{"formula": "amorphous InGaZnO4", "case": "O atom (neighbours Ga at 1.90 Å (which has 4 O), Zn at 1.92 Å (4 O), Zn at 1.96 Å (4 O), In at 2.62 Å (5 O); 2.5 Å from the defect) at interstitial H (charge -1; as H on metal; nearest metals Zn at 1.7 Å, Ga at 1.7 Å, Zn at 2.7 Å, Ga at 3.2 Å and Ga at 3.2 Å)", "xc": "r2SCAN", "remark": "not checked against measurements; a learned potential made the glass; usually not the lowest form at this charge; without the cell's charged background, about 0.2 eV higher per unit of positive charge; with the core hole its sign may differ", "initial-state ΔBE(O 1s) vs. the O mean in the defect-free film [eV]": -0.14, "initial-state ΔBE(O 1s) vs. the same atom without the defect [eV]": -0.85}